Simulation summary

r2SCAN run on NaLiCuAs (Ama2) finished: elastic Debye temperature θD = 274.5 K
optB88-vdW run on Ni6SnTe2 (I4mm), (100)-oriented surface, 7.5 Å thin film finished: average DOS within approximately ±0.2 eV of the Fermi level = 0.826 states/eV per atom